First-principles data

We ran GGA-PBEsol on a (0 1 0) slab of PtCuSn2 in No. 58 (slab thickness = 3.5 Å) and found that its specific surface energy is 0.95 J m⁻².
We ran DFT-LDA on a (11-20) slab of CuCrS2 in No. 160 (slab thickness = 3.5 Å) (remark: doubtful: it includes the strain energy of another functional's geometry) and found that its specific surface energy is 0.70 J m⁻².
We ran PET-OMat-S (machine-learned potential) on the (11-20) surface of CoFe in P-6m2 (7.3 Å film) and found that its specific surface energy is 2.23 J m⁻².
We ran PET-MAD-S 1.6 (machine-learned potential) on a (1 0 0) slab of ordered In0.8Al0.2P0.4As0.6 in No. 119 (slab thickness = 8.4 Å) and found that its specific surface energy is 0.67 J m⁻².